Calculated properties

r2SCAN meta-GGA gives trigonal FeTi2F9 [P-3m1] (remark: doubtful) an energy of formation of -3.3 eV/atom.
PET-OMAD-S (machine-learned potential) gives rhombohedral Co3PdGeSi3 [R3] (under 10 GPa pressure) a volume of 11 Å³/atom.
PET-MAD-S 1.6 (machine-learned potential) gives hexagonal Ti7HfS8 [P-6m2] an energy of formation of -1.7 eV/atom.
HSE06 hybrid DFT gives TiCuSiP [P4/nmm] a calculated band gap of 0.0 eV.
DFT (PBEsol) gives tetragonal TaNb4C5 [I4/m] (remark: without LO-TO splitting) a top optical phonon of 628 cm-1.
DFT (PBEsol) predicts that cubic BaSiCl6 [Fm-3m] has a calculated band gap of 2.9 eV.
r2SCAN meta-GGA gives tetragonal RhPtW6 [P4/mmm] (ε_[001] = -1%, uniaxial) a mean transverse strain of 0.433 %.
MACE-MPA-0 (machine-learned potential) predicts that Ru4Pd4Ni [I4/mmm] has an energy of formation of 0.1 eV/atom.
MN15 predicts that 2H-gallium monoarsenide ((11-20) in-plane biaxial strain of +3%, no out-of-plane cell relaxation) has a calculated band gap of 2.0 eV. As measured, unstrained GaAs (cubic, F-43m) has a band gap of 1.42 eV (direct).
r2SCAN meta-GGA predicts that Ag2CdGeSSe3 [Cm] has an energy of formation of -0.4 eV/atom.
PET-OMat-S (machine-learned potential) gives orthorhombic FeWB2 [Pnma] an energy of formation of -0.3 eV/atom.
PET-OMat-S (machine-learned potential) predicts that cubic RhFeMnGe [F-43m] has an energy of formation of -0.3 eV/atom.